[vdW-DF3-opt2] rock salt titanium mononitride (remark: the same as without the splitting, since it is a metal in vdW-DF3-opt2): frequency of the highest optical mode at Γ with LO–TO splitting = 530 cm-1
[r2SCAN+D3] RbFeMo2O8 (rubidium iron molybdate) (P-3m1) (remark: D3 may have made this false; with HSE06's ε∞): frequency of the highest optical mode at Γ with LO–TO splitting = 972 cm-1
[OFR2] PtSe2 (platinum diselenide) (P-3m1) (remark: the same as without the splitting, since it is a metal in OFR2): frequency of the highest optical mode at Γ with LO–TO splitting = 224 cm-1
[r2SCANh] tetragonal bismuthyl bromide (P4/nmm): frequency of the highest optical mode at Γ with LO–TO splitting = 536 cm-1